Task: estimate the r²SCAN on r²SCAN+rVV10 geometries result for an O atom (bonded to C) of intact adsorbed CO on bare In0.5Ga0.5As(110) (coverage 0.69 per nm²) (remark: the alloy is an ordered stand-in).
Answer: ground-state QTAIM charge of O -1.11 e

Q: What does r2SCAN give for a silicon–copper defect pair (Si_Hf–Cu_i) in monoclinic HfO2 in P21/c (net charge +3 e)?
A: The ⟨q_Bader⟩ over 2 O atoms at 1.3 Å from the defect centre is -1.27 e, the O Bader charge (one atom, 2.2 Å from the defect center) is -1.33 e, the O Bader charge (one atom, 2.5 Å from the defect center) is -1.49 e, the O Bader charge (one atom, 2.6 Å from the defect center) is -1.46 e, the O Bader charge (one atom, 2.7 Å from the defect center) is -1.49 e and the ⟨q_Bader⟩ over 2 O atoms at 2.9 Å from the defect centre is -1.18 e.

Task: estimate the r2SCAN result for an aluminum–chlorine defect pair (AlZr–ClO) in monoclinic ZrO2 in P21/c (q = 0, 3-fold coordinated O site, host O–Zr bond lengths 2.05–2.16 Å).
Answer: ⟨q_Bader⟩ over 2 O atoms at 2.1 Å from the defect centre -1.39 e, O Bader charge (one atom, 2.3 Å from the defect center) -1.44 e, O Bader charge (one atom, 2.4 Å from the defect center) -1.44 e, O Bader charge (one atom, 2.7 Å from the defect center) -1.29 e, O Bader charge (one atom, 3.0 Å from the defect center) -1.45 e and Zr Bader charge (one atom, 3.2 Å from the defect center) 2.65 e

Q: What does r²SCAN on r²SCAN+rVV10 geometries give for a surface O atom (bonded to 2 Al, and to In of the adsorbate; 0.2 Å below the adsorbate-free surface's top heavy atom) beside reacted InMe3 (split into C2H6In (on O) and CH3 (on Al)) on bare amorphous Al2O3 (coverage 0.90 per nm²) (remark: one small patch, and a learned potential made the glass; other products may be lower)?
A: The ground-state QTAIM charge of O is -1.58 e and the Bader charge of O with the core hole (hole charge included) is -0.91 e.

Task: estimate the r²SCAN on r²SCAN+rVV10 geometries result for a surface O atom (bonded to 5 Mg, and to Si of the adsorbate; 0.2 Å above the adsorbate-free surface's top heavy atom) beside intact adsorbed SiH2(NHtBu)2 on bare MgO (100) substrate (surface concentration Γ = 0.71 nm⁻²).
Answer: ground-state QTAIM charge of O -1.69 e and Bader charge of O with the core hole (hole charge included) -0.98 e

Task: estimate the r²SCAN on r²SCAN+rVV10 geometries result for a surface O atom (bonded to Si, and to Al of the adsorbate; 0.4 Å below the adsorbate-free surface's top heavy atom) beside the adsorbed product of the step O-AlH2(NMe3)* + O3 → O-AlH(NMe3)(OOOH)* (earlier: AlH3(NMe3) binds at O-H and loses H as H2) on α-cristobalite SiO2 (101) with silanol number αOH = 4.9 nm⁻² (single silanols) (surface concentration Γ = 0.61 nm⁻²) (remark: the product may have lower forms).
Answer: ground-state QTAIM charge of O -1.62 e and Bader charge of O with the core hole (hole charge included) -0.89 e

Task: estimate the r2SCAN result for W on Hf's site next to a vacancy of O in HfZrO4 in Pc (polar orthorhombic phase, Hf and Zr in alternate (001) planes, charge -2, on the O site with 2 Zr at 2.04 to 2.16 Å and 1 Hf at 2.13 Å, atom: O with 1 W at 2.04 Å, 1 Zr at 2.10 Å and 1 Hf at 2.13 Å, 2.0 Å from the defect).
Answer: O Bader charge q (ground state) -1.28 e and change in O Bader charge relative to the perfect crystal 0.04 e

Task: estimate the r²SCAN on r²SCAN+rVV10 geometries result for a surface O atom (bonded to H and 3 La; 0.3 Å below the adsorbate-free surface's top heavy atom; one of 2 alike) beside reacted SiCl4 (split into Cl3Si (on O) and Cl (on La)) on hydroxylated (0001) slab of hexagonal La2O3 (OH coverage: 10.0 nm⁻²) (surface concentration Γ = 0.83 nm⁻²) (remark: one of several forms of this termination; the surface is metastable, as it has a lower form; other products may be lower).
Answer: ground-state QTAIM charge of O -1.36 e and CLS_max − CLS_min for O 1s over like atoms (initial state) 0.20 eV

Task: estimate the r²SCAN on r²SCAN+rVV10 geometries result for a surface O atom (bonded to 4 Zn; 0.2 Å below the adsorbate-free surface's top heavy atom) beside reacted SiH2I2 (split into H2ISi (on O and Zn) and I (on Zn)) on pristine (10-10)-oriented slab of wurtzite-phase ZnO (surface concentration Γ = 0.75 nm⁻²) (remark: other products may be lower).
Answer: ground-state QTAIM charge of O -1.27 e and Bader charge of O with the core hole (hole charge included) -0.80 e

Task: estimate the r2SCAN result for an excess oxygen atom in a-WN (single cell, lowest-energy site, W neighbors at 1.96, 1.99 and 2.02 Å) (remark: a most stable site has a host atom moved to another place, and a lower one may have been missed; a learned potential made the glass).
Answer: Bader atomic charge q(O) -1.14 e, approximate partial atomic volume of oxygen 3.2 Å³ and maximum host-atom displacement (N atom) 2.61 Å

Task: estimate the r²SCAN on r²SCAN+rVV10 geometries result for an O atom (in a molecule with no bond to the surface; bonded to C; accepting 2 H bonds from O) of intact adsorbed acetone on Si(100)-(2×1), with one OH and one H on each dimer, and every OH on the same side of the row (coverage 0.85 per nm²) (remark: the surface is metastable, as it has a lower form; at best metastable, as a reacted form is lower; less sure, as electrons probably drifted into a level that the hole pulls down; a charge-transfer final state, so the main line may lie higher).
Answer: Bader charge of O with the core hole (hole charge included) -0.73 e and adsorbate's uptake of Bader electrons in response to core ionisation (overstates the charge transfer) 0.46

Task: estimate the r²SCAN on r²SCAN+rVV10 geometries result for an O atom (in CH4GaO; bonded to H and Ga; accepting an H bond from O, donating an H bond to O) of the adsorbed product of the step O-GaMe2* + H2O → O-GaMe(OH)* + CH4 (earlier: GaMe3 binds at O-H and loses Me as CH4) on hydroxylated rutile SnO2(110) (OH_t 4.7 nm⁻², OH_br 4.7 nm⁻²) (surface concentration Γ = 0.78 nm⁻²) (remark: the product may have lower forms).
Answer: ground-state QTAIM charge of O -1.32 e, Bader charge of O with the core hole (hole charge included) -0.80 e and adsorbate's uptake of Bader electrons in response to core ionisation (overstates the charge transfer) 0.26

Task: estimate the r²SCAN on r²SCAN+rVV10 geometries result for a surface O atom (bonded to 3 Ir, and to Mo of the adsorbate; 0.1 Å below the adsorbate-free surface's top heavy atom) beside intact adsorbed MoOCl4 on Ir(111), with a quarter layer of O in fcc hollows (2×2) (coverage 0.98 per nm²) (remark: at best metastable, as a reacted form is lower).
Answer: ground-state QTAIM charge of O -0.94 e and Bader charge of O with the core hole (hole charge included) -0.69 e

Q: What does r²SCAN on r²SCAN+rVV10 geometries give for a surface O atom (bonded to 3 In, and to In of the adsorbate; 0.4 Å below the adsorbate-free surface's top heavy atom) beside the adsorbed product of the step O-InMe2* + H2O2 → O-InMe(OMe)* + H2O (earlier: InMe3 binds at O-H and loses Me as CH4) on hydroxylated bixbyite In2O3(111), with 3.4 bridging OH per nm² (coverage 0.56 per nm²) (remark: the product may have lower forms)?
A: The ground-state QTAIM charge of O is -1.28 e and the Bader charge of O with the core hole (hole charge included) is -0.81 e.

Q: What does r²SCAN on r²SCAN+rVV10 geometries give for a surface O atom (bonded to Si, and to W of the adsorbate; 0.1 Å above the adsorbate-free surface's top heavy atom) beside the adsorbed product of the step O-H* + WF6 → O-WF5* + HF on 4H-SiC(0001) surface with one OH bonded to each topmost Si atom (surface concentration Γ = 1.02 nm⁻²) (remark: an idealized termination; the product may have lower forms)?
A: The ground-state QTAIM charge of O is -1.27 e and the Bader charge of O with the core hole (hole charge included) is -0.80 e.

Q: What does r2SCAN give for O interstitial at the (112) coherent twin boundary in Ta in Im-3m (after in-plane rigid-body translation from the ideal configuration)?
A: The oxygen Bader net charge at the most energetically favourable site within the fault is -1.41 e, the d_min(O–X) at the minimum-energy site in the fault, X = any neighbouring atom is 2.006 Å, the QTAIM charge of O at a site remote from the fault is -1.40 e, the shortest interatomic distance to O at a site far from the fault is 1.962 Å and the relaxation volume at a bulk-like site far from the fault plane is 8.0 Å³.

Task: estimate the r2SCAN result for a magnesium–hydrogen defect pair (Mg_Al–H_i) in rhombohedral LaAlO3 in R-3c (charge -2, atom: O with 1 Al at 1.83 Å, 1 Mg at 2.06 Å and 4 La at 2.30 to 3.13 Å, 2.0 Å from the defect).
Answer: O Bader charge q (ground state) -1.47 e and change in O Bader charge relative to the perfect crystal 0.08 e

Q: What does r2SCAN give for a silicon–silicon defect pair (SiGe–SiGe) in quartz-type GeO2 (net charge 0 e)?
A: The O Bader charge (one atom, 3.0 Å from the defect center) is -1.26 e, the ⟨q_Bader⟩ over 2 Ge atoms at 3.5 Å from the defect centre is 2.53 e, the ⟨q_Bader⟩ over 2 Ge atoms at 3.8 Å from the defect centre is 2.54 e, the Ge Bader charge (one atom, 4.1 Å from the defect center) is 2.54 e and the Ge Bader charge (one atom, 4.5 Å from the defect center) is 2.54 e.

Q: What does r²SCAN on r²SCAN+rVV10 geometries give for an O atom (in a molecule with no bond to the surface; bonded to H and C; donating an H bond to N) of intact adsorbed iPrOH on amorphous Si3N4 with 4.3 NH2 and 4.3 NH per nm² (coverage 0.86 per nm²) (remark: one small patch, and a learned potential made the glass; the surface is metastable, as it has a lower form)?
A: The ground-state QTAIM charge of O is -1.23 e, the Bader charge of O with the core hole (hole charge included) is -0.77 e and the adsorbate's uptake of Bader electrons in response to core ionisation (overstates the charge transfer) is 0.13.

Task: estimate the r²SCAN on r²SCAN+rVV10 geometries result for an O atom (in a molecule with no bond to the surface; bonded to C and Hf; O-C 1.39 Å, O-Hf 1.93 Å; one of 3 alike) of intact adsorbed Hf(OMe)4 on H/Ru(0001) (1 ML, fcc hollow) (surface concentration Γ = 0.99 nm⁻²) (remark: the hole is probably overscreened in this small cell).
Answer: Bader charge of O with the core hole (hole charge included) -0.71 e and adsorbate's uptake of Bader electrons in response to core ionisation (overstates the charge transfer) 0.22